Task: estimate the r²SCAN+D4 result for LiTaNF3 (space group P1).
Answer: mass per unit volume 5.55 g/cm^3 and energy relative to competing phases 190 meV/atom

Task: estimate the r2SCAN meta-GGA result for Li$_{2}$CuTaO$_{4}$ (space group No. 13).
Answer: mass per unit volume 6.75 g/cm^3, energy relative to competing phases 139 meV/atom and cohesive energy (E$_{coh}$) 5.51 eV per atom

Task: estimate the r2SCAN meta-GGA result for ThAuSi (space group No. 187).
Answer: mass per unit volume 11.36 g/cm^3, energy relative to competing phases -27 meV/atom, cohesive energy (E$_{coh}$) 5.53 eV per atom and electronic density of states at the Fermi level N(E$_{F}$) 0.764 per eV per atom

Q: What does r2SCAN meta-GGA give for ZnHfF$_{6}$ (space group No. 148)?
A: The mass per unit volume is 5.13 g/cm^3, the energy relative to competing phases is 10 meV/atom and the cohesive energy (E$_{coh}$) is 5.15 eV per atom.

Task: estimate the DFT (PBEsol) result for T2 phase W$_{5}$SiB$_{2}$.
Answer: mass per unit volume 16.09 g/cm^3 and electronic density of states at the Fermi level N(E$_{F}$) 0.51 per eV per atom

Q: What does r2SCAN meta-GGA give for AgC2O2 (space group C2/m)?
A: The mass per unit volume is 4.19 g/cm^3, the energy relative to competing phases is 438 meV/atom and the cohesive energy (E$_{coh}$) is 5.14 eV per atom.

Q: What does r2SCAN meta-GGA give for Ca$_{2}$ZnGa$_{3}$ (space group No. 191)?
A: The mass per unit volume is 4.58 g/cm^3, the energy relative to competing phases is 21 meV/atom, the cohesive energy (E$_{coh}$) is 2.88 eV per atom and the electronic density of states at the Fermi level N(E$_{F}$) is 0.31 per eV per atom.

Q: What does r²SCAN+rVV10 give for Tl$_{2}$MnVCl$_{6}$ (space group No. 225)?
A: The mass per unit volume is 5.00 g/cm^3 and the cohesive energy (E$_{coh}$) is 3.62 eV per atom.

Q: What does r²SCAN+rVV10 give for YAgS$_{2}$ (space group No. 109)?
A: The mass per unit volume is 5.01 g/cm^3, the energy relative to competing phases is 20 meV/atom and the cohesive energy (E$_{coh}$) is 4.97 eV per atom.

Q: What does r2SCAN meta-GGA give for Li$_{2}$CdZnF$_{6}$ (space group No. 148)?
A: The mass per unit volume is 4.38 g/cm^3 and the cohesive energy (E$_{coh}$) is 3.84 eV per atom.

Q: What does r²SCAN+rVV10 give for NiAs-type VP?
A: The mass per unit volume is 4.91 g/cm^3, the energy relative to competing phases is -59 meV/atom, the cohesive energy (E$_{coh}$) is 5.17 eV per atom and the electronic density of states at the Fermi level N(E$_{F}$) is 0.38 per eV per atom.
Experiment gives VP (P63/mmc) a density of 4.7 g/cm³ (NiAs type, 298 K).

Q: What does r2SCAN meta-GGA give for Sm2AlGe2 (space group Immm)?
A: The mass per unit volume is 7.01 g/cm^3, the energy relative to competing phases is 30 meV/atom and the electronic density of states at the Fermi level N(E$_{F}$) is 0.64 per eV per atom.